{"compound": "Ca2FeNbO6", "space_group": "P21/c, no. 14", "method": "r²SCAN+U", "valence-band separation E_v1 − E_v2 within the VBM spin channel [eV]": 0.00}
{"compound": "PbTcBr6", "space_group": "C2/m, no. 12", "method": "r²SCAN+rVV10", "valence-band separation E_v1 − E_v2 within the VBM spin channel [eV]": 0.20}
{"compound": "Mn4Ta2O9", "space_group": "P-3c1", "method": "r²SCAN+U", "valence-band separation E_v1 − E_v2 within the VBM spin channel [eV]": 0.00}
{"compound": "Tl2MnAcCl8", "space_group": "P-1", "method": "r²SCAN+U+rVV10", "valence-band separation E_v1 − E_v2 within the VBM spin channel [eV]": 0.01}
{"compound": "NaCr2CmO8", "space_group": "I-4m2", "method": "r2SCAN meta-GGA", "valence-band separation E_v1 − E_v2 within the VBM spin channel [eV]": 0.00}
{"compound": "FeZr2F11", "space_group": "Ibam, no. 72", "method": "r²SCAN+U", "valence-band separation E_v1 − E_v2 within the VBM spin channel [eV]": 0.00}
{"compound": "Rb2Ce2USe6", "space_group": "C2/m, no. 12", "method": "r²SCAN+rVV10", "valence-band separation E_v1 − E_v2 within the VBM spin channel [eV]": 0.00, "energy distance to the opposite-spin VBM [eV]": 1.62}
{"compound": "CaFeO2Cl", "space_group": "C2/m", "method": "r²SCAN+U", "valence-band separation E_v1 − E_v2 within the VBM spin channel [eV]": 0.38}
{"compound": "Cs2AgP2O7", "space_group": "Cc, no. 9", "method": "r2SCAN meta-GGA", "valence-band separation E_v1 − E_v2 within the VBM spin channel [eV]": 0.00}
{"compound": "Ba3InCmS6", "space_group": "R-3c, no. 167", "method": "r²SCAN+rVV10", "valence-band separation E_v1 − E_v2 within the VBM spin channel [eV]": 0.02}
{"compound": "SrCoN3", "space_group": "C2/m", "method": "r2SCAN meta-GGA", "valence-band separation E_v1 − E_v2 within the VBM spin channel [eV]": 0.00}
{"compound": "Ca2MnN2", "space_group": "C2/m", "method": "r2SCAN meta-GGA", "valence-band separation E_v1 − E_v2 within the VBM spin channel [eV]": 0.00}
{"compound": "Cs2K4Fe2O5", "space_group": "C2/m, no. 12", "method": "r²SCAN+U", "valence-band separation E_v1 − E_v2 within the VBM spin channel [eV]": 0.00}
{"compound": "Ba2LuCu3O6", "space_group": "P4/mmm, no. 123", "method": "r2SCAN meta-GGA", "valence-band separation E_v1 − E_v2 within the VBM spin channel [eV]": 0.00}
{"compound": "SrRhF6", "space_group": "Fm-3m, no. 225", "method": "r2SCAN meta-GGA", "valence-band separation E_v1 − E_v2 within the VBM spin channel [eV]": 0.00}
{"compound": "LiBaF4", "space_group": "P-1, no. 2", "method": "r2SCAN meta-GGA", "valence-band separation E_v1 − E_v2 within the VBM spin channel [eV]": 0.00, "energy distance to the opposite-spin VBM [eV]": 0.07}
{"compound": "RbPdF3", "space_group": "Pm-3m", "method": "r2SCAN meta-GGA", "valence-band separation E_v1 − E_v2 within the VBM spin channel [eV]": 0.00}
{"compound": "Na2CdNiCl6", "space_group": "R3", "method": "r²SCAN+U", "valence-band separation E_v1 − E_v2 within the VBM spin channel [eV]": 0.00}
{"compound": "CsCeP2S6", "space_group": "P21/c", "method": "r²SCAN+rVV10", "valence-band separation E_v1 − E_v2 within the VBM spin channel [eV]": 0.00, "energy distance to the opposite-spin VBM [eV]": 0.01}
{"compound": "Ca3Cr2O7", "space_group": "I4/mmm, no. 139", "method": "r²SCAN+U", "valence-band separation E_v1 − E_v2 within the VBM spin channel [eV]": 0.07}
{"compound": "LiMnScCl6", "space_group": "P-31c, no. 163", "method": "r²SCAN+U", "valence-band separation E_v1 − E_v2 within the VBM spin channel [eV]": 0.00}
{"compound": "A-Gd2O3", "method": "r2SCAN meta-GGA", "valence-band separation E_v1 − E_v2 within the VBM spin channel [eV]": 0.13}
{"compound": "Na3Tl2NiO6", "space_group": "C2/m, no. 12", "method": "r²SCAN+U", "valence-band separation E_v1 − E_v2 within the VBM spin channel [eV]": 0.31}
{"compound": "C4H12Cu3Mo2N2O10", "space_group": "P-1", "method": "r²SCAN+U+rVV10", "valence-band separation E_v1 − E_v2 within the VBM spin channel [eV]": 0.10}